formula, space group, case, theory, remark, result
aluminum nitride, P63mc, "Sn_Al at an a-type edge threading dislocation, Burgers vector 1/3⟨11-20⟩, line along [0001], glide plane (1-100), core structure: 4 ring, one defect per 10.0 Å of line", r²SCAN, "this method missed its lab check in Si; the clean core has a lower form, which was corrected for; the core shifts or is rebuilt, so it depends on the defects' spacing", "binding energy to the dislocation (positive if they attract, Fermi level 0.56 eV above the valence band) 1.61 eV; binding energy to the dislocation (positive if they attract, Fermi level 3.09 eV above the valence band) 3.37 eV"
the gas-phase dissociative ionization e⁻ + GaCl2(NMe2) → GaCl2 + NMe2⁺ (rearranged) + 2 e⁻, -, -, B2GP-PLYP-D3(BJ)//ωB97X-D3(BJ), not checked against measurements, thermochemical threshold energy at 0 K 8.98 eV
Si-N bond breaking by H3PO4(aq) in SiCN modeled as a SiF3-N(CH3)2 cluster, -, "associative pathway, 3 additional explicit waters, etchant concentration 1 mol/L", ωB97M-V/C-PCM//B3LYP-D4, "this method missed its lab check; in ωB97M-V/SMD it lies below a neighboring minimum, so is no barrier from that side", "Gibbs energy of the third transition state relative to the separated reactants (H transfer, 25 °C) -67.5 kJ/mol"
amorphous InGaZnO_x (In/Ga/Zn molar ratio 1/3/6), -, "O atom (bonded to 1 In and 2 Zn; 2.92 Å from the defect) at an O vacancy with one H 2.4 Å away (charge -1; as H on metal; the missing O was bonded to 2 In, 1 Ga and 1 Zn; the metals nearest to the vacant site are In at 1.7 Å, Ga at 1.9 Å, Zn at 2.3 Å, In at 2.6 Å and Zn at 3.4 Å)", HSE06 on r2SCAN geometries, "such values missed their lab check; a learned potential made the glass; it may ionize in a larger cell; metals trap two of the electrons, and in HSE06 such forms are almost never as stable as charge +1", quadrupole coupling C_Q of ¹⁷O 5.45 MHz
"Mg-Ti co-doped h-BN-like AlN (16.7% Mg, 16.7% Ti of cation sites), constrained to be planar", -, "pinned to the wurtzite polymorph's (0001) surface mesh, biaxial in-plane strain of -3%, cation disorder from a single Al32Mg8Ti8N48 SQS", HSE06 on r2SCAN+rVV10 geometries, not checked against measurements, energy relative to the wurtzite film 494.7 meV per formula unit
CH3OH adsorbed on Mo(110) precovered with 7.1 CO per nm², -, 1.12 nm² cell, RPBE//rev-vdW-DF2, the same calculation in rev-vdW-DF2 missed its lab check on clean surfaces, adsorption energy (negative if bound) -0.34 eV; change in adsorption energy from the clean surface (positive if weaker) -0.07 eV
reaction SiH2Cl2* → SiH2Cl* + Cl* on Si-terminated IrSi(011) (axes b < a < c) precovered with 4.4 PF3 per nm², -, cell cross-section 1.57 nm^2, optB88-vdW//rev-vdW-DF2, not checked against measurements, reaction energy (each species adsorbed separately) -0.41 eV
a-In-Zn-O (cation ratio In:Zn = 1:5), -, nearest metal to an H on metal at an O vacancy holding two H (charge 0), LAK on r2SCAN geometries, such values missed their lab check; a learned potential made the glass, size of the quadrupole coupling C_Q of ⁶⁷Zn (mean over 10 sites where that is Zn) 21.3 MHz; size of the quadrupole coupling C_Q of ⁶⁷Zn (lowest of 10 sites where that is Zn) 9.4 MHz; size of the quadrupole coupling C_Q of ⁶⁷Zn (highest of 10 sites where that is Zn) 55.5 MHz; scatter (1σ) of the size of the quadrupole coupling C_Q of ⁶⁷Zn (over 10 sites where that is Zn) 14.5 MHz
intermediate complex in the gas-phase protolytic reaction between PtF6 and CH3CH2OH forming Pt(CH3CH2O)F5 and HF, -, "triplet, whose only reacting bonds are the old Pt-F and the new H-F", PBE0-D3(BJ)//ωB97X-D3(BJ), not checked against measurements; strong spin-orbit coupling is left out, enthalpy at 298 K relative to the separated reactants -42.8 kJ/mol
Rh atom dissolved interstitially in amorphous Hf2Si2O5N2, -, "lowest-energy site per supercell, averaged over supercells", PBEsol on r2SCAN geometries, not checked against measurements; a learned potential made the glass, transition level above valence band (+1/-1) 1.57 eV
monoclinic zirconium dioxide, -, "substitutional magnesium on the zirconium site (Mg_Zr), μ_tot(q = +1) = 1 μB, μ_tot(q = 0) = 0 μB", HSE06, the same atoms are lower as another defect; such energies were too low in their lab check, vertical emission energy if radiative (electron capture at charge +1) 3.11 eV
an As dangling bond (backed by two Ga) near the interface of Al2O3 on As-terminated GaAs(001), -, "0.7 Å into the GaAs from interface 1, the upper As-terminated (001) face of GaAs against Al2O3, total charge 0, reaction: As-H → H in one of that atom's back bonds", r²SCAN, one path at one site in one model; the bonds that change differ from those named; not checked against measurements, forward barrier 1.69 eV
a shorted capacitor of polar (Pca21) HfO2 (111) between Ru(0001) electrodes, -, "6 cation planes thick, hcp Ru strained to fit the film, abrupt single-domain model, polarization counted from cubic fluorite, with 1 O removed for each outermost cation at its top interface, polarized away from the top interface", LDA on r2SCAN+rVV10 geometries, not checked against measurements, out-of-plane electric field in the film (negative if it opposes the polarization) 2.5 MV/cm
monoclinic hafnia, -, "substitutional titanium on the hafnium site paired with substitutional barium on the hafnium site (Ti_Hf–Ba_Hf), charge -3, spin 1/2, about C1 symmetry, nucleus: Ti with 6 O at 1.83 to 2.24 Å, part of the defect and with the most spin", DD-PBE0 on HSE06 geometries, -, net spin on the atom (in its Voronoi cell) 0.901 electrons
gaseous Cu(nacnac)(C2H4)⁺, -, "doublet, cation of: (N,N'-dimethyl-2,4-pentanediiminato)(ethylene)copper", ωB97X-D3(BJ), -, zero-point energy 6.764 eV
tantalum diboride, P6/mmm, "antimony diffusion by exchange with a vacancy, occupying the Ta lattice site, associated with a missing Ta atom", RPBE on r2SCAN geometries, the same calculation in r2SCAN missed its lab check, activation energy of diffusion at a fixed vacancy concentration 4.96 eV
c-indium(III) oxide, -, "interstitial hydrogen paired with substitutional molybdenum on the indium site (H_i–Mo_In), 6-fold O-coordinated In site, mean distance 2.19 Å, total magnetic moment 1 μB for q = +3 and 2 μB for q = +2", DD-r2SCAN, the pair isn't bound at some charges, mass-weighted displacement ΔQ between the charge states (+3/+2) 2.04 amu^½ Å; largest displacement of an atom between the charge states (+3/+2) 0.19 Å
OsAl, Pm-3m, "Pd migration by the vacancy mechanism, on Al's site, paired with a vacancy of Al, rich limits set by the pure elements or spontaneous vacancies, ignoring other compounds", RPBE on r2SCAN geometries, "the same calculation in r2SCAN missed its lab check; a lower, disordered structure isn't counted; an upper bound; diffusion in real samples may be far faster", activation energy of diffusion with equilibrium vacancies (Os-rich) 5.34 eV; activation energy of diffusion with equilibrium vacancies (Al-rich) 6.07 eV
ZrSiO4 with an amorphous structure, -, "reaction Si-O + NH3 → Si-NH2 + H-O of one molecule with one Si-O bond, one representative site, d(Si–O) = 1.64 Å, ∠Si–O–Si = 120°, attacked Si bound to 4 O, leaving O to 2 Si", PBE0-D3(BJ) on r2SCAN+rVV10 geometries, a learned potential made the glass, "computed gap of the cell at Γ (before the molecule comes) 6.26 eV; computed gap of the cell at Γ (with the molecule beside it, before it reacts) 6.11 eV; computed gap of the cell at Γ (in the product) 5.86 eV"
a-Ga-Zn-O (cation ratio Ga:Zn = 2:1), -, "Zn atom (neighbours O at 1.95, 1.99, 2.01 and 2.02 Å; nearest metal Zn at 2.94 Å; 2.43 Å from the defect) at interstitial H (charge +1; as a hydroxyl; nearest metals Ga at 2.4 Å, Zn at 2.4 Å, Ga at 2.6 Å, Ga at 3.1 Å and Ga at 3.3 Å)", r2SCAN ΔSCF, "not checked against measurements; a learned potential made the glass; without the cell's charged background, about 0.2 eV higher per unit of positive charge", core-level Zn 2p binding-energy shift (relative to its element's mean in the defect-free film) 0.78 eV
HCHO* → CH2* + O* on EtCp-precovered Rh(111) (1.9 EtCp/nm²), -, cell cross-section 1.57 nm^2, optB88-vdW//rev-vdW-DF2, the same calculation in rev-vdW-DF2 missed its lab check on clean surfaces' barriers; any barrier to entering the layer is left out, energy of the transition state relative to the gas-phase reactant -0.03 eV
rhombohedral LAO, -, substitutional boron on the oxygen site (B_O), r2SCAN with HSE06 band edges, -, zero phonon line (electron capture at charge +4) 2.80 eV; relaxation energy (electron capture at charge +4) 2.21 eV
a-In-Ga-O (cation ratio In:Ga = 2:1), -, "Ga atom (bonded to 5 O; 3.31 Å from the defect) at interstitial H (charge +1; as a hydroxyl; nearest metals In at 2.5 Å, In at 2.6 Å, In at 2.8 Å, Ga at 2.9 Å and In at 3.0 Å)", r²SCAN, "not checked against measurements; a learned potential made the glass; includes a lasting rearrangement of the glass; without the cell's charged background, about 0.2 eV higher per unit of positive charge; with the core hole its sign may differ", initial-state Ga 1s binding-energy shift (relative to its element's mean in the defect-free film) -0.03 eV; initial-state Ga 1s binding-energy shift (relative to the same atom without the defect) -0.03 eV
GeSe2 with an amorphous structure, -, "one H2O molecule, saddle-point configuration at one amorphous cell's bottleneck, nearest atom 1.84 Å from the bottleneck center in the gas-free matrix, minimum penetrant–matrix distance H–Se 2.30 Å", r2SCAN+rVV10, a learned potential made the glass; a lower path may be missing, harmonic wavenumber of the guest with the glass held still (highest mode) 3690 cm-1; harmonic wavenumber of the guest with the glass held still (2nd highest mode) 3580 cm-1; harmonic wavenumber of the guest with the glass held still (3rd highest mode) 1560 cm-1; harmonic wavenumber of the guest with the glass held still (4th highest mode) 390 cm-1; harmonic wavenumber of the guest with the glass held still (5th highest mode) 350 cm-1; harmonic wavenumber of the guest with the glass held still (6th highest mode) 340 cm-1
"acidic Si–N hydrolysis (cluster: SiF3-NHCH3, model for: SiCN, etchant: aq. H3O⁺)", -, "associative pathway, 3 additional explicit waters, etchant concentration 1 mol/L", LC-ωPBE-D3(BJ)/SMD//B3LYP-D4, "this method missed its lab check; probably too high, as the hydronium must stay beside the bond", Gibbs energy of the product complex relative to the separated reactants (25 °C) -70.9 kJ/mol
LiF bulk, Fm-3m, etch reaction LiF(s) + CH3COOH(g) → Li(CH3COO)(g) + HF(g), RPBE//r2SCAN+rVV10, only r2SCAN+rVV10 has a lab check's verdict, overall reaction energy per atom removed 2.03 eV
gaseous GaMe3(py), -, name: trimethyl(pyridine)gallium, G0W0@ωB97X-D3(BJ)//ωB97X-D3(BJ), not checked against measurements, "binding energy of occupied level 2 (counted from the highest, with levels of like energy grouped) 10.4 eV; binding energy of occupied level 3 (counted from the highest, with levels of like energy grouped) 10.7 eV; binding energy of occupied level 4 (counted from the highest, with levels of like energy grouped) 11.3 eV; binding energy of occupied level 5 (counted from the highest, with levels of like energy grouped) 12.7 eV; binding energy of occupied level 6 (counted from the highest, with levels of like energy grouped) 13.1 eV; binding energy of occupied level 7 (counted from the highest, with levels of like energy grouped) 13.3 eV"
near-interface As_Ga in the Al2O3/As-terminated In0.5Ga0.5As(001) system, -, "5.4 Å from interface 2 on the In0.5Ga0.5As side, lower As-terminated In0.5Ga0.5As (001) abutting Al2O3, 4×As coordination", HSE06, one site in one model; one charge is only metastable; this method missed its lab check, transition level above valence band of In0.5Ga0.5As (0/-1) 1.11 eV; transition level below conduction band of In0.5Ga0.5As (0/-1) -0.59 eV; transition level above valence band of amorphous Al2O3 (0/-1) 4.69 eV; transition level below conduction band of amorphous Al2O3 (0/-1) 0.74 eV
zinc-blende indium phosphide, -, "substitutional barium on the indium site (Ba_In), q = -1, no scattering by free electrons or holes", r2SCAN + T-matrix and Boltzmann transport, "this method missed its lab check on dopants that give free carriers; the defect's scattering is probably a little low; rough, as an atom is too loosely held to be harmonic; its structure depends on the supercell's size", lattice thermal conductivity at 300 K (1e17 defects/cm³) 63.6 W/(m K); lattice thermal conductivity at 300 K (1e18 defects/cm³) 59.8 W/(m K); lattice thermal conductivity at 300 K (1e19 defects/cm³) 42.5 W/(m K); lattice thermal conductivity at 300 K (1e20 defects/cm³) 18.1 W/(m K); lattice thermal conductivity at 300 K (1e21 defects/cm³) 5.72 W/(m K)
Br/Ag(111) with 1.2 Br atoms nm⁻² adsorbed on the originally clean surface, -, 0.86 nm^2 surface supercell, r2SCAN+rVV10, this method missed its lab check on level shifts, work function 4.83 eV; change in work function from the unmodified surface 0.32 eV
"SrTiO3 (perovskite, 8 f.u. cell, 2 Nd in place of Sr, 2 Al in place of Ti)", -, "one quasi-random cell, stress-free, space group Amm2, pseudocubic axes a ≤ b ≤ c, single domain at 0 K and fixed strain", LDA, "the same calculation in r2SCAN+rVV10 missed its lab check; functionals disagree on whether it's polar; the cell is polar, so this may be a frozen ferroelectric's response; omits the quantum motion that keeps real SrTiO3 non-polar", permittivity between fields of ±1 MV/cm (along a) 111; polarization induced by 1 MV/cm (along a) 9.70 μC/cm²; energy density stored at 1 MV/cm (along a) 3.81 J/cm³
single-layer SiTe with the SnS-type structure, -, "in a form that is relaxed from a start with the two planes slid opposite ways, and the metals close together between the chalcogens, on the polar form's lattice", PBEsol, "not checked against measurements; the gap closes away from the polar form, so it's sensitive to the k-mesh; the gap closes, so it's sensitive to the k-mesh", energy relative to the polar form -469.37 meV per 4-atom cell